Calculated properties

With r²SCAN, we obtain for Co3FeS8 in R-3 a d_NN(S–S) of 2.09 Å, a first-neighbor distance r(Fe–S) of 2.27 Å and a first-neighbor distance r(Co–S) of 2.31 Å.
Calculations on Ag2TaV2Se6 in C2/m with r²SCAN yield a first-neighbor distance r(V–Se) of 2.55 Å, a first-neighbor distance r(Ta–Se) of 2.56 Å and a first-neighbor distance r(Ag–Se) of 2.77 Å.
With r²SCAN, we obtain for La2IrGe2 in C2/m a first-neighbor distance r(Ir–Ge) of 2.52 Å, a first-neighbor distance r(La–Ir) of 3.07 Å and a first-neighbor distance r(La–Ge) of 3.14 Å.
With r²SCAN, we obtain for Sr5Cr2N6 in C2/c a first-neighbor distance r(Cr–N) of 1.76 Å and a first-neighbor distance r(Sr–N) of 2.52 Å.
Calculations on Ba2AgSn in Fm-3m with r²SCAN yield a first-neighbor distance r(Ba–Ag) of 3.62 Å and a first-neighbor distance r(Ba–Sn) of 3.62 Å.
With r²SCAN, we obtain for CaMgAu2Zn in I-4m2 a first-neighbor distance r(Au–Zn) of 2.68 Å, a first-neighbor distance r(Mg–Au) of 2.68 Å and a first-neighbor distance r(Ca–Au) of 3.21 Å.
With r²SCAN, we obtain for Fe2GaAl in I4/mmm a first-neighbor distance r(Fe–Al) of 2.57 Å and a first-neighbor distance r(Fe–Ga) of 2.57 Å.
With r²SCAN, we obtain for VCoRhGe in I-4m2 a first-neighbor distance r(Co–Ge) of 2.59 Å, a first-neighbor distance r(V–Co) of 2.59 Å and a first-neighbor distance r(V–Rh) of 2.59 Å.
Calculations on SrPaMoO6 in P-31c with r²SCAN yield a first-neighbor distance r(Mo–O) of 1.97 Å, a first-neighbor distance r(Pa–O) of 2.17 Å and a first-neighbor distance r(Sr–O) of 2.56 Å.
With r²SCAN, we obtain for AgMgPdF6 in C2/c a first-neighbor distance r(Mg–F) of 1.95 Å, a first-neighbor distance r(Pd–F) of 1.98 Å and a first-neighbor distance r(Ag–F) of 2.30 Å.
With r2SCAN+rVV10, we obtain for Bi2AlSe4Br in C2/m a first-neighbor distance r(Al–Se) of 2.54 Å, a first-neighbor distance r(Bi–Se) of 2.78 Å and a first-neighbor distance r(Bi–Br) of 3.23 Å.
Calculations on In3NpCl7 in Cm with r2SCAN+rVV10 yield a first-neighbor distance r(Np–Cl) of 2.63 Å and a first-neighbor distance r(In–Cl) of 2.76 Å.
With r²SCAN, we obtain for Rb4AgNp3O12 in Im-3m a first-neighbor distance r(Np–O) of 1.87 Å, a first-neighbor distance r(Ag–O) of 2.46 Å and a first-neighbor distance r(Rb–O) of 3.06 Å.
Calculations on WMoIrPt in Pmmm with r²SCAN yield a first-neighbor distance r(Ir–Pt) of 2.73 Å and a first-neighbor distance r(W–Mo) of 2.73 Å.
With r²SCAN, we obtain for Hf3CuC in Cmcm a first-neighbor distance r(Hf–C) of 2.26 Å and a first-neighbor distance r(Hf–Cu) of 2.70 Å.
With r²SCAN, we obtain for Zr3Co2Pd in P4/mmm a first-neighbor distance r(Zr–Co) of 2.78 Å and a first-neighbor distance r(Zr–Pd) of 2.89 Å.